{"compound": "zinc oxide", "system": "defect pair of an O vacancy defect and substitutional Cu on the Zn site, charge 0, spin 1/2, about Cs symmetry, nucleus: Zn with 3 O at 2.00 to 2.01 Å, 2.99 Å from the atom with the most spin", "method": "DD-PBE0 on HSE06 geometries", "remark": "this charge is never the stable one", "⁶⁷Zn quadrupolar coupling constant C_Q [MHz]": 5.07, "spin-up minus spin-down electron count in the atom's Voronoi cell [electrons]": 0.000}